We ran harmonic transition-state theory on optB88-vdW//rev-vdW-DF2 on the process Hf(NH₃)F₂(a) → Hf(NH₂)(HF)F(a) at the Hf/N-terminated HfN(100) surface (remark: the same calculation in rev-vdW-DF2 missed its lab check on barriers; the path's real top is probably higher; probably too high; only an estimate, as no saddle converged) and found that its log10(kf/s⁻¹) at 200 °C is -12.9, its log10(kf/s⁻¹) at 300 °C is -8.2, its log10(kf/s⁻¹) at 400 °C is -4.8 and its 300 °C reverse rate constant, log10(k/s⁻¹) is 4.9.

When the aqueous cleavage of the Si-N bond of Si(NHSiH3)(NH2)2-NH2 (a cluster model of silicon nitride) by H2PO4⁻ (3 further explicit waters, etchant at 1 mol/L, associative path) is calculated with B3LYP-D4/C-PCM (remark: this method missed its lab check; ωB97M-V's Si-N barriers are far below those from measured etch rates), the Gibbs free energy rise ΔG (25 °C, between the two barrier-defining points of ωB97M-V) is 31.6 kJ/mol.